DFT results

Compound & Space group & Method & Remark & Enthalpy of mixing ΔH_mix from the Cm end members WHfTe₄ and WHfS₄ [meV/atom] \\
\hline
WHfTeS3 & Cm & r²SCAN+rVV10 & doubtful: the cell and its end members may not have kept one structure & 16.44 \\